Computed values

With a collision-limit estimate on ωB97M-V//PBE0-D3(BJ), we obtain for the gas-phase reaction AlMeCl2(OMe2) → AlMeCl2 + Me2O (remark: not checked against measurements) an upper-bound log10 k(p→∞) at 200 °C, with k in s⁻¹ of 5.2, an upper-bound log10 k(p→∞) at 300 °C, with k in s⁻¹ of 7.4 and an upper-bound log10 k(p→∞) at 400 °C, with k in s⁻¹ of 8.9.
Calculations on Heusler MgNi2In [Fm-3m] with RPBE (remark: not checked against measurements) yield a λ_ep of 0.254, a transport lambda from the Eliashberg transport spectral function, 2∫α²_trF(ω)/ω dω of 0.272 and a logarithmically averaged phonon energy ħω_log of 11.2 meV.
With RPBE//rev-vdW-DF2, we obtain for Si2Cl6* → SiCl2SiCl3* + Cl* on the Si-terminated (10-11) surface of hexagonal MoSi2 (remark: not checked against measurements) a reaction energy at infinite separation of the adsorbed species of -0.07 eV.
Calculations on one He atom in amorphous Al2O3 (at one cell's lowest site, centred 2.52 Å from the nearest atom of the undisturbed glass, closest contact He to Al 2.58 Å) with r²SCAN+rVV10 (remark: not checked against measurements; a learned potential made the glass) yield an energy of solution from the gas phase (negative if energetically favourable) of 0.09 eV and a ZPE correction to E_sol of 0.04 eV.
Calculations on a Ga atom (bonded to 4 O at 1.79 to 1.86 Å) in amorphous In-Ga-Zn oxide (In:Ga:Zn = 10:1:1) (defect-free, quenched sample 1) with HSE06 on r²SCAN geometries (remark: such values missed their lab check; a learned potential made the glass) yield a ⁷¹Ga C_Q of -19.4 MHz.
With PBEsol ΔSCF on r²SCAN+rVV10 geometries, we obtain for a surface Si atom (bonded to 3 O, and to N of the adsorbate; 1.0 Å below the adsorbate-free surface's top heavy atom) beside reacted NH (turned into H2NO (with OH from the slab, on Si)) on hydroxylated α-quartz SiO2(0001) (9.7 geminal OH/nm²) (coverage 0.70 per nm²) (remark: its lab check passed, but had no case like this; other products may be lower) a Si 2p3/2 core ionization energy (relative to the vacuum level of the surface with no adsorbate, calibrated using one experimental peak) of 108.13 eV and a Si 2p3/2 BE shift from the substrate signal of -0.31 eV.
Calculations on one Mo atom on free-standing monolayer 1T-ZrS2 with one S vacancy in the upper face (where it lands from above) with r²SCAN+rVV10 yield a net Bader charge of Mo of 0.16 e, a Hirshfeld atomic spin moment, Mo of 0.21 μB, a N↑ − N↓ of 0 μB, a minimum Mo–S separation of 2.33 Å and a minimum Mo–Zr separation of 2.83 Å.
Calculations on the reaction Al(N(CH3)2)2(EtCp)* → Al(N(CH3)2)2* + (EtCp)* on Al-terminated RuAl(100) with rev-vdW-DF2 (remark: this method puts whole depositions too far uphill) yield a reaction energy at infinite separation of the adsorbed species of 0.21 eV.
With PBE0-D3(BJ)//ωB97X-D3(BJ), we obtain for the gas-phase ion-pair formation e⁻ + InH3(NCMe) → InH2(NCMe)⁺ + H⁻ + e⁻ (NCMe: acetonitrile) (remark: not checked against measurements) a thermodynamic energy threshold E_thr at 0 K of 7.77 eV.
With B2GP-PLYP-D3(BJ)//ωB97X-D3(BJ), we obtain for the reaction InBr3(C2H4)(g) → InBr3(g) + C2H4(g) (remark: not checked against measurements) a bond strength (BDE, 0 K) of 0.54 eV.
With rev-vdW-DF2//r²SCAN+rVV10, we obtain for trisilylamine adsorbed on bare Cu2O(111) (coverage 0.81 per nm², intact) (remark: not checked against measurements; partly dissociated, with a bond stretched by over 18%; the surface is metastable, as it has a lower form; at best metastable, as a reacted form is lower in r2SCAN+rVV10) an E_ads (negative for stable adsorption) of -1.41 eV.
With PBEsol + Boltzmann transport, we obtain for Pt5AgSi [P4/mmm, tetragonal] (remark: the same calculation in r2SCAN missed its lab check) an EMFP at 295 K, ∥ a (ρλ product / phonon-limited resistivity) of 6.92 nm, a phonon-limited electron mean free path at 295 K along the c axis, calculated as ρλ divided by the phonon-limited resistivity of 5.50 nm, a current-weighted average electronic mean free path in the a direction at 295 K of 8.94 nm and a current-weighted average electronic mean free path in the c direction at 295 K of 6.41 nm.